First-principles data

When a 2D slab of rhombohedral PtSe2 (R-3m, #166) (3 layers thick) is calculated with r²SCAN+rVV10, the ionization potential is 5.47 eV.
We ran r²SCAN+SOC on a V_Zn^× center (next to 3 S and 1 Te) in trigonal Zn3HgSTe3 (P3m1, #156) (32-atom host supercell, chemical potentials taken from the elemental phases) (remark: doubtful: it includes the strain energy of another functional's geometry) and found that its formation energy is 1.86 eV.
When monoclinic HfY2CaP4 (P2/m, #10) is calculated with r²SCAN, the density of states within about 0.4 eV of the Fermi energy is 0.127 states/eV per atom.
When a Vac_Hf^× center in a sheet of VHfS2Se2 (36-atom host supercell) is calculated with GGA-PBEsol, the density of states within about 0.4 eV of the Fermi energy is 0.426 states/eV per atom, the degree of spin polarisation around EF is 31.82 %, the total spin magnetic moment of the cell is 3.157 μB and the largest on-site spin moment is 0.682 μB.